First-principles data

When the complex formed by a substitutional N impurity at the O site and a substitutional Sc impurity at the Hf site in monoclinic HfO2 (charge +1, spin 1/2, on the O site with 3 Hf at a mean 2.08 Å, about C1 symmetry, nucleus: Hf with 6 O at 2.05 to 2.24 Å and 1 N at 2.22 Å, 2.22 Å from the atom with the most spin) is calculated with PBEsol on HSE06 geometries, the net spin on the atom (in its Voronoi cell) is -0.002 electrons.

We ran r2SCAN on HSE06 geometries on the complex formed by a substitutional Mg impurity at the Si site and an O interstitial defect in 4H-CSi (4H polytype, charge -1, spin 1/2, on the quasi-cubic site of Si, about Cs symmetry, nucleus: Si with 4 C at 1.85 to 1.89 Å, 4.46 Å from the atom with the most spin, mean of 2 alike) and found that its net spin on the atom (in its Voronoi cell) is 0.008 electrons.